DFT results

Q: What does RPBE-D3//r²SCAN+rVV10 give for XeF2 adsorbed on a free monolayer of WSe2 (coverage 0.66 per nm², intact) (remark: not checked against measurements)?
A: The adsorption energy (negative if bound) is -0.28 eV.

Task: estimate the ωB97M-V//r²SCAN+rVV10 result for MeSH adsorbed on Si(100)-(2×1), with one Cl on each dimer atom (coverage 0.85 per nm², intact) (remark: not checked against measurements).
Answer: adsorption energy (negative if bound) -0.24 eV

Q: What does ωB97M-V//r²SCAN+rVV10 give for SiMe3(NHSiMe3) adsorbed on diamond(100)-(2×1), with one H on each dimer atom (non-dissociative adsorption, θ = 0.99 nm⁻²) (remark: not checked against measurements)?
A: The adsorption energy (negative if bound) is -0.69 eV.

Task: estimate the HSE06-D3//r²SCAN+rVV10 result for SiCl4 on a fluorinated rutile GeO2(110) slab with 5.6 terminal and 5.6 bridging F per square nanometre (non-dissociative adsorption, θ = 0.93 nm⁻²) (remark: not checked against measurements; depends on the slab's thickness).
Answer: adsorption energy (negative if bound) -0.45 eV

Task: estimate the r²SCAN+rVV10//rev-vdW-DF2 result for Rh(acac)(cod) adsorbed on Rh(111) precovered with 3.8 NH per nm² (1.57 nm² cell, acac: acetylacetonate, cod: 1,5-cyclooctadiene) (remark: the same calculation in rev-vdW-DF2 missed its lab check on clean surfaces; the slab's lower magnetic state isn't used).
Answer: adsorption energy E_ads (negative = bound) -2.59 eV and ΔΔE_ads vs. clean surface (positive = weaker binding) 0.78 eV

Q: What does RPBE-D3//r²SCAN+rVV10 give for HfI4 adsorbed on Si0.5Ge0.5(100)-(2×1), with one H on each dimer atom (coverage 0.82 per nm², intact) (remark: not checked against measurements; one random arrangement of the alloy)?
A: The adsorption energy (negative if bound) is -0.60 eV.

Task: estimate the ωB97M-V//r²SCAN+rVV10 result for BuPO3H2 adsorbed on hydroxylated monoclinic HfO2(-111), with 2.3 terminal OH and 2.3 bridging OH per nm² (non-dissociative adsorption, θ = 0.76 nm⁻²) (remark: not checked against measurements; at best metastable, as a reacted form is lower in r2SCAN+rVV10).
Answer: adsorption energy (negative if bound) -2.66 eV

Q: What does r²SCAN+rVV10 give for MeCpH adsorbed on bare Cu(111) (non-dissociative adsorption, θ = 1.14 nm⁻²) (remark: this method missed its lab check)?
A: The adsorption energy (negative if bound) is -0.97 eV.

Q: What does HSE06-D3//r²SCAN+rVV10 give for BuNH2 adsorbed on amorphous Al2O3 with 7.2 OH per nm² (non-dissociative adsorption, θ = 0.90 nm⁻²) (remark: not checked against measurements; one small patch, and a learned potential made the glass; the surface is metastable, as it has a lower form)?
A: The adsorption energy (negative if bound) is -1.69 eV.

Task: estimate the RPBE//rev-vdW-DF2 result for TiF4 on the Si-terminated TiSi2(111) slab (Strukturbericht C54, initial Ti adatom density 17.6 per nm²) (supercell area of 1.36 nm²) (remark: the same calculation in rev-vdW-DF2 missed its lab check on clean surfaces; the program warned about an electronic state).
Answer: adsorption energy E_ads (negative = bound) -3.26 eV

Q: What does RPBE-D3//r²SCAN+rVV10 give for HCOOH on amorphous SiO2 with 4.1 Si-CH3 groups/nm² (non-dissociative adsorption, θ = 0.69 nm⁻²) (remark: not checked against measurements; one small patch, and a learned potential made the glass; at best metastable, as a reacted form is lower in r2SCAN+rVV10)?
A: The adsorption energy (negative if bound) is -0.44 eV.

Task: estimate the optB88-vdW//rev-vdW-DF2 result for MoO2Cl adsorbed on Si-terminated hexagonal MoSi2(10-11) (remark: the same calculation in rev-vdW-DF2 missed its lab check).
Answer: adsorption energy E_ads (negative = bound) -4.78 eV and ΔEf [Mo(s), HCl(g), H2O(g), H2(g) reference] -3.31 eV

Q: What does RPBE-D3//r²SCAN+rVV10 give for 3-hexyne adsorbed on hydroxylated monoclinic ZrO2(-111), with 4.5 bridging OH per nm² (non-dissociative adsorption, θ = 0.75 nm⁻²) (remark: not checked against measurements)?
A: The adsorption energy (negative if bound) is -0.81 eV.

Task: estimate the r²SCAN+rVV10 result for (2,4-dimethylpentadienyl)(ethylcyclopentadienyl)ruthenium adsorbed on bare Ru(0001) (non-dissociative adsorption, θ = 0.99 nm⁻²) (remark: this method missed its lab check; partly dissociated, with a bond stretched by over 18%).
Answer: adsorption energy (negative if bound) -2.80 eV

Task: estimate the optB88-vdW//rev-vdW-DF2 result for C2H2 adsorbed on the Al-terminated θ-CuAl2(001) surface (remark: the same calculation in rev-vdW-DF2 missed its lab check).
Answer: adsorption energy E_ads (negative = bound) -2.25 eV and formation energy w.r.t. CH4(g) + H2(g) 2.18 eV

Task: estimate the RPBE//rev-vdW-DF2 result for CHCCHCHCHO adsorbed on the Mo(110) surface (remark: the same calculation in rev-vdW-DF2 missed its lab check).
Answer: adsorption energy E_ads (negative = bound) -4.40 eV and ΔE_form with CH4, H2O and H2 gases as the energy reference 5.10 eV

Task: estimate the RPBE//rev-vdW-DF2 result for Al(acac)Cl2(ads) on Al3Sc(111) terminated by a mixed Al/Sc layer (acac: acetylacetonate) (remark: the same calculation in rev-vdW-DF2 missed its lab check).
Answer: adsorption energy E_ads (negative = bound) 0.10 eV and energy of formation from Al(s), CH4(g), H2O(g), HCl(g) and H2(g) 2.34 eV

Task: estimate the RPBE//rev-vdW-DF2 result for the AlH2(CH3) adsorbate on the Al/Ir-terminated IrAl(110) facet (remark: the same calculation in rev-vdW-DF2 missed its lab check; a bond is so stretched that an adsorbate may be little more than its pieces).
Answer: adsorption energy E_ads (negative = bound) -3.29 eV and formation energy relative to Al(s), CH4(g) and H2(g) -1.74 eV

Q: What does rev-vdW-DF2//r²SCAN+rVV10 give for EtSH adsorbed on a free monolayer of WS2 (non-dissociative adsorption, θ = 0.72 nm⁻²) (remark: not checked against measurements)?
A: The adsorption energy (negative if bound) is -0.33 eV.

Q: What does rev-vdW-DF2 give for GaEt3 adsorbed on bare Pt(111) (non-dissociative adsorption, θ = 0.94 nm⁻²) (remark: the same calculation in r2SCAN+rVV10 missed its lab check; at best metastable, as a reacted form is lower in r2SCAN+rVV10)?
A: The adsorption energy (negative if bound) is -1.18 eV.

Q: What does r²SCAN+rVV10 give for atomic O adsorbed on GaN(0001), with H on three in four of the top Ga atoms (adsorbate surface density 0.95 × 10¹⁸ m⁻²) (remark: not checked against measurements; the slab has an unscreened polarization field; at best metastable, as a reacted form is lower in r2SCAN+rVV10; a bond of the surface opens)?
A: The adsorption energy (negative if bound) is -2.11 eV and the adsorption energy relative to ½ O2 is 0.73 eV.

Task: estimate the rev-vdW-DF2//r²SCAN+rVV10 result for SiMe3(NMe2) adsorbed on AlN(0001), with NH2 on three in four of the top Al atoms and NH3 on the rest (coverage 1.00 per nm², intact) (remark: not checked against measurements; the slab has an unscreened polarization field).
Answer: adsorption energy (negative if bound) -0.55 eV

Task: estimate the RPBE//rev-vdW-DF2 result for SiCl2I2 on the Si-terminated (110) surface of Mo3Si (remark: the same calculation in rev-vdW-DF2 missed its lab check).
Answer: adsorption energy E_ads (negative = bound) -0.61 eV and E_form using HCl, SiH4, HI and H2 gases as references -3.10 eV

Task: estimate the rev-vdW-DF2 result for the CH3I adsorbate on the Al/Co-terminated CoAl(110) facet (remark: this method missed its lab check).
Answer: adsorption energy E_ads (negative = bound) -1.02 eV and ΔE_form with CH4, HI and H2 gases as the energy reference -0.37 eV